Q: What does r2SCAN+rVV10 give for SbAs2P in Pm?
A: The mean Bader charge (Sb) is 0.61 e, the mean Bader charge (As) is -0.06 e and the mean Bader charge (P) is -0.48 e.

Q: What does r2SCAN give for AlFeHf4 in P4/mcc?
A: The computed band gap is 0.00 eV.

Task: estimate the r2SCAN+rVV10 result for GaLa4PS2 in P2/m.
Answer: reflectance (450 nm) 28 %, reflectance (550 nm) 26 %, reflectance (633 nm) 31 % and reflectance (650 nm) 34 %

Task: estimate the r2SCAN result for Pt2MgGe in Cmcm.
Answer: states at Fermi level with spin-orbit coupling 0.23 per eV per atom

Q: What does r2SCAN give for GaAuSr2 in P2_1/m?
A: The nearest neighbours (Au–Ga) is 2.64 Å, the nearest neighbours (Sr–Au) is 3.21 Å and the nearest neighbours (Sr–Ga) is 3.22 Å.

Q: What does r2SCAN shifted to the HSE06 gap give for Pb5V3O12F in P63/m?
A: The refractive index at 589 nm (across c) is 2.26 and the refractive index at 589 nm (along c) is 2.24.

Task: estimate the r2SCAN result for Ir4RhCo in Cmc2_1.
Answer: largest spin moment within a sphere 2.14 μB and best other order less best altermagnet -33 meV per magnetic atom

Q: What does r2SCAN give for CuMg3Ca in Cmmm?
A: The volume is 23.0 Å³ per atom.

Q: What does r2SCAN+rVV10 give for ScBi3S6 in P2_1/m?
A: The gap slope with pressure is -44.4 meV/GPa, the computed gap slope with log volume is 2.02 eV, the computed least direct gap slope with log volume is 0.76 eV and the hydrostatic bulk modulus is 45.4 GPa.

Q: What does r2SCAN+rVV10 give for SnY3Te2 in C2/c?
A: The states at Fermi level with spin-orbit coupling is 0.32 per eV per atom.

Q: What does r2SCAN+rVV10 give for AgBa2O2Br in R-3m?
A: The electron density of states mass is 2.4 m_e, the effective density of conduction states at 300 K is 9.5e+19 per cm³, the distance to the next conduction band is 1.55 eV, the hole mass is 6.3 m_e, the hole density of states mass is 15 m_e and the effective density of valence states at 300 K is 1.5e+21 per cm³.

Q: What does r2SCAN give for Li7Ge2 in Cmmm?
A: The electrons per atom (filled shells, Ge 4s) is 1.6, the band centre from the Fermi level (filled shells, Ge 4s) is -8.14 eV, the electrons per atom (filled shells, Ge 4p) is 4.1 and the band centre from the Fermi level (filled shells, Ge 4p) is -1.93 eV.